[PW6B95-D3(BJ)//ωB97X-D3(BJ)] gas-phase reaction MoH2Cp2 + SiF(OSiH3)3 → MoHCp2F + SiH(OSiH3)3, second reactant: a molecular model of a fluoride; surface modeled: silica (remark: not checked against measurements): enthalpy barrier at 298 K with respect to the free reactants on the singlet potential energy surface = 163.1 kJ mol⁻¹
[r2SCAN-D4//PBE0-D3(BJ)] gas-phase reaction InH2(NHtBu) → InH2(NH2) + Me2C=CH2 (remark: not checked against measurements): single-step barrier height in enthalpy at 298 K = 259.9 kJ mol⁻¹
[r2SCAN-D4//ωB97X-D3(BJ)] gas-phase reaction CoCp(CO) + Si(OH)(OSiH3)3 → CoH(OSi(OSiH3)3)Cp(CO), second reactant: a molecular model of a lone silanol; surface modeled: silica (remark: not checked against measurements): ΔH‡(298 K) relative to separated reactants on the triplet surface = 82.2 kJ mol⁻¹
[rev-vdW-DF2//PBE0-D3(BJ)] the gas-phase reaction Al(N(CH3)2)2I → AlH(N(CH3)2)I + CH3NCH2 (remark: the same calculation in ωB97M-V missed its lab check on main-group barriers; the saddle lies below the separated products): activation enthalpy of an individual reaction step at 298 K = 150.8 kJ mol⁻¹